Simulation summary

Within r2SCAN+rVV10, K3Pb2Cl8 (P-1) is found to have a density of 2.86 g cm⁻³, a formation energy with respect to competing phases of 106 meV per atom and a cohesive energy per atom of 3.16 eV per atom.
Ca3InP3 (Pnma) was studied in HSEsol, where its average volume per atom equals 23 Å³/atom.
Ba2AuBi (Fm-3m) was studied in HSE06, where its average volume per atom equals 37 Å³/atom.
Within r²SCAN, FeNiAl2 (Fm-3m) is found to have a bulk modulus K of 149 GPa.